Computed values

compound  symmetry  method  refractive index at long wavelengths  electronic permittivity  refractive index at 589 nm  birefringence at long wavelengths  birefringence at 589 nm  Abbe number
Ba$_3$Cu$_3$Sc$_4$O$_{12}$  I4/mcm  r2SCAN shifted to the HSE06 gap  2.03  4.13  2.09  0.007  0.004  24
CsSbP$_2$S$_7$  C2  r2SCAN+rVV10 shifted to the HSE06 gap  2.45  6.02  2.68  0.216  0.353  6.9